Simulation summary

CaRhP (P213), S substituting for P, 1 in 8 by hybrid DFT (HSE06) => density of states within about 0.4 eV of the Fermi level 0.224 states/eV per atom
Ti2Ni2Zn3 (R-3m, rhombohedral), platinum on the nickel site, 1 in 8 by DFT-PBEsol => density of states within about 0.4 eV of the Fermi level 0.499 states/eV per atom
AgAu3O4 (P-1, triclinic) by DFT (r2SCAN) => density of states within about 0.4 eV of the Fermi level 0.254 states/eV per atom, energy of mixing from AuO and AgO in the C2/c structure -19.02 meV/atom
WSnS4 (Cm, monoclinic) by DFT (LDA) => density of states within about 0.4 eV of the Fermi level 0.414 states/eV per atom
Mg2VRh5B2 (P4/mbm), Fe substituting for V, 1 in 4 by r2SCAN+rVV10 => density of states within about 0.4 eV of the Fermi level 0.314 states/eV per atom, spin polarisation near the Fermi level 20.93 %, net spin moment of the cell 5.483 μB, largest spin moment on one atom 3.423 μB
SrRh2B2N (I4/mmm) by AM05 => density of states within about 0.4 eV of the Fermi level 0.305 states/eV per atom
Co3AuSb12 (R-3, rhombohedral), neutral missing cobalt atom, 32-atom cell by r2SCAN+rVV10 => density of states within about 0.4 eV of the Fermi level 0.368 states/eV per atom
CaPd6Bi (P4/mmm, tetragonal) by DFT (LDA) => density of states within about 0.4 eV of the Fermi level 0.565 states/eV per atom
Si2CGe (Pmc21) by optPBE-vdW => density of states within about 0.4 eV of the Fermi level 0.083 states/eV per atom
Hf2AlN (R-3m), neutral Al interstitial, 28-atom cell by hybrid DFT (HSE06) => density of states within about 0.4 eV of the Fermi level 0.344 states/eV per atom
V7Rh (Im-3m), neutral V vacancy (next to 2 Rh and 6 V), 32-atom cell by TASK => density of states within about 0.4 eV of the Fermi level 1.119 states/eV per atom
Ca5Mg4Y (P4/mmm, tetragonal), neutral missing calcium atom (site 3 of 3), 40-atom cell by hybrid DFT (HSE06) => density of states within about 0.4 eV of the Fermi level 0.872 states/eV per atom